Simulation summary

[optB88-vdW] tetragonal Au3BaSi [I4mm, no. 107] (remark: doubtful: it includes the strain energy of another functional's geometry): formation energy from the elements = -0.57 eV atom⁻¹